Calculated properties

formula, space group, system, method, remark, result
4H-SiC, P63mc, "vacancy of C next to a vacancy of C, on the quasi-cubic site of C and the quasi-cubic site of C, net spin 1 μB at charge -1 and 0 μB at charge -2", DD-r2SCAN, -, offset ΔQ of the potential energy curve minima for charge states -1 and -2 2.03 amu^½ Å; maximum atomic displacement between charge states -1 and -2 0.25 Å
beta-silicon nitride, P63/m, "interstitial oxygen, total magnetization (μB): 1 for q = +1, 0 for q = 0, metastable minimum for q = 0", HISS, -, offset ΔQ of the potential energy curve minima for charge states +1 and 0 1.35 amu^½ Å; maximum atomic displacement between charge states +1 and 0 0.18 Å
monoclinic ZrO2, P21/c, "Ru on Zr's site, net spin 2 μB at charge +2 and 3 μB at charge +1", HSE06, the spin is unsure, offset ΔQ of the potential energy curve minima for charge states +2 and +1 4.10 amu^½ Å; maximum atomic displacement between charge states +2 and +1 0.48 Å
silicon, -, "pair made of a substitutional bismuth dopant and a substitutional zinc dopant, spin magnetic moments of 1 and 0 μB in charge states 0 and -1, respectively", DD-r2SCAN, -, offset ΔQ of the potential energy curve minima for charge states 0 and -1 1.19 amu^½ Å; maximum atomic displacement between charge states 0 and -1 0.07 Å
alpha-aluminum oxide, -, "phosphorus atom occupying an oxygen lattice site, spin magnetic moments of 0 and 1 μB in charge states +5 and +4, respectively", r2SCAN, it has rearranged away from the named sites; an unsure charge correction, offset ΔQ of the potential energy curve minima for charge states +5 and +4 1.57 amu^½ Å; maximum atomic displacement between charge states +5 and +4 0.16 Å
m-hafnia, -, "cadmium atom occupying a hafnium lattice site, spin magnetic moments of 1 and 0 μB in charge states -1 and -2, respectively", HISS, one charge is never the lowest (negative U), offset ΔQ of the potential energy curve minima for charge states -1 and -2 3.44 amu^½ Å; maximum atomic displacement between charge states -1 and -2 0.17 Å
IGZO, P2/m, "vacancy on the indium sublattice, cations ordered, In site, first shell of 6 O with mean distance 2.19 Å, m_tot = 1 μB at q = -2 and 0 μB at q = -3", HSE06, -, offset ΔQ of the potential energy curve minima for charge states -2 and -3 2.95 amu^½ Å; maximum atomic displacement between charge states -2 and -3 0.19 Å
aluminum nitride, -, "vacancy on the aluminum sublattice, spin magnetic moments of 3 and 2 μB in charge states 0 and -1, respectively", HSE06, -, offset ΔQ of the potential energy curve minima for charge states 0 and -1 1.11 amu^½ Å; maximum atomic displacement between charge states 0 and -1 0.08 Å
gallium(III) nitride, -, "pair made of a vacancy on the gallium sublattice and a vacancy on the nitrogen sublattice, spin magnetic moments of 1 and 0 μB in charge states -1 and -2, respectively", HISS, -, offset ΔQ of the potential energy curve minima for charge states -1 and -2 1.74 amu^½ Å; maximum atomic displacement between charge states -1 and -2 0.11 Å
germanium, -, "substitutional molybdenum dopant, spin magnetic moments of 2 and 1 μB in charge states 0 and -1, respectively", r2SCAN, the spin is unsure; one charge would lose its carrier to a band, offset ΔQ of the potential energy curve minima for charge states 0 and -1 1.15 amu^½ Å; maximum atomic displacement between charge states 0 and -1 0.05 Å
low quartz (silicon dioxide), -, "pair made of an arsenic atom occupying a silicon lattice site and a vacancy on the oxygen sublattice, total magnetization (μB): 0 for q = +1, 1 for q = 0, metastable minimum for q = 0", HSE06, -, offset ΔQ of the potential energy curve minima for charge states +1 and 0 9.48 amu^½ Å; maximum atomic displacement between charge states +1 and 0 0.88 Å
O vacancy near the interface of SiO2 on both polar faces of 4H-SiC, -, "4.0 Å deep in amorphous SiO2 measured from interface 1, SiO2 on the (0001) Si face of 4H-SiC, site bonded to 2 Si atoms", HSE06, one site in one model; one charge is only metastable; a nearby site is lower; a lower state of another sort isn't counted; this method missed its lab check; includes rebonding, "total mass-weighted displacement, +2/0 13.0 amu^½ Å"
Si dangling bond with two N and one O back bonds near the Si(001)/Si2N2O interface, -, 3.4 angstroms inside the Si2N2O (amorphous) from interface 2, HSE06, one site in one model; one charge is only metastable; this method missed its lab check; includes rebonding, "total mass-weighted displacement, +1/0 5.1 amu^½ Å"